DFT results

We ran MS2 on substitutional O on the N site (next to 1 Hf and 5 Ti) in ordered Hf<sub>0.25</sub>Ti<sub>0.75</sub>N (Cmmm) (12.5% O) and found that its electronic density of states near the Fermi level (within about 0.4 eV) is 0.361 states/eV per atom.
When ordered Sc<sub>0.6</sub>Al<sub>0.2</sub>In<sub>0.2</sub>N (Cmcm) is calculated with r2SCAN meta-GGA, the crystallographic density D<sub>x</sub> is 5.160 g/cc, the mean NN distance is 2.151 Å, the lattice parameter a is 4.475 Å, the lattice parameter b is 22.28 Å, the cell parameter along the c axis is 4.477 Å and the average distance d<sub>avg</sub> from In to the 6 nearest atoms is 2.282 Å.
When TaSi2C3 (P3m1) is calculated with PET-OMat-S (machine-learned potential), the formation energy per atom is -0.02 eV per atom.
When In (0 0 1) (Cmce) (12.6 Å film) is calculated with DFT (PBE) (remark: doubtful), the electronic density of states near the Fermi level (within about 0.2 eV) is 0.367 states/eV per atom.